the gas-phase dissociative electron attachment e⁻ + GaMe2(hmds) → GaMe(hmds) + CH3⁻ (hmds: bis(trimethylsilyl)amido) was studied in PBE0-D3(BJ)//ωB97X-D3(BJ) (remark: not checked against measurements), where its thermochemical threshold energy at 0 K equals 3.20 eV. The point defect Va_Si in ZrSiO₄ (I4₁/amd) (total spin moment of 1 μB in the -3 charge state and 0 μB in the -4 charge state) was studied in DD-r2SCAN (remark: one charge is never the lowest (negative U); such barriers missed their lab check, and real ones can be far lower), where its classical capture barrier from the configuration-coordinate curves (electron capture at charge -3) equals 0.87 eV, its Marcus capture barrier (electron capture at charge -3) equals 0.80 eV and its Marcus capture barrier (hole capture at charge -4) equals 0.49 eV. Within PBEsol ΔSCF on r2SCAN+rVV10 geometries, a surface Al atom (bonded to 3 N, and to C of the adsorbate; level with the adsorbate-free surface's top heavy atom; one of 2 alike) beside adsorbed HfCp(NMe2)3 (with a ligand detached from its metal) on bare AlN(101̄0) surface (adsorbed at an areal density of 0.59/nm²) (remark: its lab check passed, but had no case like this; partly dissociated, with a bond stretched by over 18%; at best metastable, as a reacted form is lower) is found to have a core-level Al 2p3/2 binding-energy shift (relative to the substrate's own line) of 0.15 eV. Within DFT-r2SCAN, Al diffusion along the Σ13 (320)[001] symmetric tilt grain boundary in fcc Cu (remark: this method missed its lab check) is found to have a migration barrier of the pair of substitutional Al and a vacancy on Cu sites (along [001]) of 0.72 eV, a migration barrier of the pair of substitutional Al and a vacancy on Cu sites (along [2-30]) of 1.32 eV, a migration barrier of the Al interstitial or interstitialcy (along [001]) of 1.01 eV and a migration barrier of the Al interstitial or interstitialcy (along [2-30]) of 1.51 eV. A surface Ti atom (bonded to 5 N, and to Al of the adsorbate; 0.1 Å below the adsorbate-free surface's top heavy atom) beside the adsorbed product of the step AlEt3 → AlEt2* + Et* on bare TiN(100) (coverage 0.86 per nm²) was studied in r2SCAN on r2SCAN+rVV10 geometries (remark: the product may have lower forms), where its Bader charge of Ti (ground state) equals 1.60 e and its Bader charge of Ti (with the core hole, counting its charge) equals 1.21 e. A Zn atom (bonded to 4 O at 1.88 to 1.97 Å) in amorphous oxide of In and Zn in the atomic ratio 1:5 (sample 4, generated by quenching, no defect introduced) was studied in LAK on r2SCAN geometries (remark: such values missed their lab check; a learned potential made the glass), where its quadrupole coupling C_Q of ⁶⁷Zn equals -11.6 MHz. Within G0W0@ωB97X-D3(BJ)//ωB97X-D3(BJ), gaseous SnMe3(OiPr) (name: isopropoxotrimethyltin) is found to have a binding energy of occupied level 1 (counted from the highest, with levels of like energy grouped) of 9.3 eV. Within transition-state theory with Eckart tunneling on CCSD(T)//ωB97X-D3(BJ), gas-phase ligand exchange between WO₂Cl₂ and SiH₂Cl₂ to form WH(O)₂Cl and SiHCl₃ (remark: not checked against measurements; its basis overbinds saddles with such heavy atoms, so the barrier is probably too low) is found to have a log10 of the rate constant in cm³ molecule⁻¹ s⁻¹ (100 °C, high-pressure limit) of -29.8, a log10 of the rate constant in cm³ molecule⁻¹ s⁻¹ (200 °C, high-pressure limit) of -26.7, a log10 of the rate constant in cm³ molecule⁻¹ s⁻¹ (300 °C, high-pressure limit) of -24.7 and a log10 of the rate constant in cm³ molecule⁻¹ s⁻¹ (400 °C, high-pressure limit) of -23.2.